First-principles data

LDA gives t-hafnium dioxide a wavenumber of the lowest-lying optical phonon at the Brillouin zone centre (negative if imaginary) of 109.3 cm^-1, a one-third of the trace of the high-frequency dielectric tensor of 5.170, a directionally averaged long-wavelength refractive index of 2.274 and an extraordinary minus ordinary refractive index of -0.095. When HfO2 (phase not stated) is measured, the electronic permittivity is 4 (refractive index squared) and the refractive index is 1.95 (infrared).

PET-OMat-S (machine-learned potential) predicts that a sheet of elemental phosphorus (-0.8% uniaxial strain along a shortest lattice vector) has a wavenumber of the lowest-lying optical phonon at the Brillouin zone centre (negative if imaginary) of 128.3 cm^-1.

PBE predicts that ordered AlP₀.₇₅As₀.₂₅ in Amm2 has a wavenumber of the lowest-lying optical phonon at the Brillouin zone centre (negative if imaginary) of 86.89 cm^-1, a one-third of the trace of the high-frequency dielectric tensor of 8.460 and a directionally averaged long-wavelength refractive index of 2.909.

PBE+D3 gives ordered InGa₀.₅Al₀.₅O₃ in R3 a wavenumber of the lowest-lying optical phonon at the Brillouin zone centre (negative if imaginary) of 134.2 cm^-1.